We ran r2SCAN + transition-state theory with a kT/h prefactor on a N3≡Si• dangling bond near the Si3N4/Al0.25Ga0.75N polar-face interfaces (1.0 Å into the amorphous Si3N4 from interface 2, the N face, (000-1), of Al0.25Ga0.75N against Si3N4, total charge 0, reaction: Si-H + HCl → Si-Cl + H2) (remark: one path at one site in one model; not checked against measurements) and found that its log10(kf/s⁻¹) with zero-point energy correction at 125 °C is 5.7, its log10(kf/s⁻¹) with zero-point energy correction at 400 °C is 8.8, its decadic logarithm of the ZPVE-corrected rate constant of the reverse reaction in s⁻¹ at 125 °C is 4.6 and its decadic logarithm of the ZPVE-corrected rate constant of the reverse reaction in s⁻¹ at 400 °C is 8.2.
When a single Al adatom at an A step (with a square microfacet) of Co(0001) is calculated with r2SCAN+rVV10 (remark: this method missed its lab check on metal adatoms), the adsorption energy at the step foot, relative to the free atom (negative = bound) is -4.570 eV.
We ran harmonic transition-state theory on RPBE//rev-vdW-DF2 on the reaction MoCp(NO)* → Mo(NO)* + (Cp)* on Mo(111) and found that its log₁₀ of the forward rate constant kf (s⁻¹) at 200 °C is 6.1, its log₁₀ of the forward rate constant kf (s⁻¹) at 300 °C is 7.2 and its log₁₀ of the forward rate constant kf (s⁻¹) at 400 °C is 8.0.
We ran ωB97M-V//ωB97X-D3(BJ) on the reactant complex of the gas-phase oxidative addition Rh(Me-amd)(CO)2 + N2H4 → Rh(Me-amd)(NH2)2(CO)2 (singlet; Me-amd: N,N'-dimethylacetamidinate) (remark: not checked against measurements) and found that its enthalpy at 298 K with respect to the infinitely separated reactants is -23.1 kJ mol⁻¹.
When Al–P bond cleavage in Al(OH)2(H2O)-PH2 (a cluster model of AlP) by OH⁻ in aqueous solution (3 additional explicit water molecules, 1 M etchant, hydrolysis) is calculated with PBE0-D3(BJ)/SMD//B3LYP-D4 (remark: this method missed its lab check; includes the metal's uptake of water; the metal may hold too few waters), the Gibbs energy change ΔG for forming the prereaction complex from the separated reactants at 25 °C is -68.0 kJ mol⁻¹, the relative free energy of transition state 1 from the separated reactants, Al–P dissociation, 25 °C is -32.8 kJ mol⁻¹, the Int free energy relative to the separate reactants at 25 °C (bond broken, no new non-water group on the metal) is -58.0 kJ mol⁻¹ and the ΔG of the product complex vs. separated reactants (25 °C) is -127.5 kJ mol⁻¹.
When the gas-phase dissociative electron attachment e⁻ + PdMe2(PMe3) → PdMe2⁻ + PMe3 is calculated with PBE0-D3(BJ)//ωB97X-D3(BJ) (remark: not checked against measurements), the thermochemical reaction threshold ΔE(0 K) is 0.66 eV.
When Fe_In in rhombohedral ZnInGaO4 [R3m] (ordered approximant, +1 charged defect, 4 unpaired e⁻, excl. free-carrier scattering, directional avg.) is calculated with HSE06 (partly with r2SCAN force constants) + T-matrix and Boltzmann transport (remark: the same calculation in r2SCAN missed its lab check on dopants that give free carriers; the defect's scattering is probably a little low; leaves out scattering by the defect's spin or reorientation; the change in the bonds probably reaches beyond the atoms calculated; the real, disordered material conducts heat much less well), the defect density required to reduce the lattice thermal conductivity by 10% at 300 K is 5.9e+19 per cm³.
When an ordered monolayer of the phosphonic acid C12H27O3P (R-PO(OH)2 → RPO3H* + H*, R = dodecyl, H* on a surface anion) on bare tetragonal SrTiO3(001), TiO2-ended (packing density 3.3 molecules/nm², 1 per supercell) is calculated with rev-vdW-DF2, the N_gauche in the tails is 0 per cell, the avg. no. of bonds to substrate is 2 per molecule and the mean molecule–substrate oxygen–titanium bond distance is 2.00 Å.